Computed values

single Zn atom on freestanding 1H-WS2 monolayer with one S vacancy in the top S layer / r2SCAN+rVV10 (remark: not checked against measurements) / Ea for penetration of the sheet from above, from the landing site: 5.60 eV / ΔE‡ for upward passage through the sheet, relative to the landing site on the lower face: 5.16 eV
Si3N4(0001) (β phase, NH2: 6.0 nm⁻², NH: 6.0 nm⁻²), N atom (in C4H14HfN3; bonded to 2 H and Hf; accepting an H bond from N) of the adsorbed product of the step N-Hf(NMe2)3* + NH3 → N-Hf(NH2)(NMe2)2* + HNMe2 (earlier: Hf(NMe2)4 binds at N-H and loses NMe2 as HNMe2), coverage 0.67 per nm² / r2SCAN on r2SCAN+rVV10 geometries (remark: the product may have lower forms) / ground-state Bader charge of N: -1.40 e / Bader charge on N in the core-hole state, including the charge of the hole: -1.26 e / adsorbate Bader electron gain in the core-hole state (overstates charge transfer): 0.17